First-principles data

The (010) surface of Fe1 Mn3 Sc2 in Cmcm, no. 63 was studied in r²SCAN, where its surface energy equals 1.6 J/m².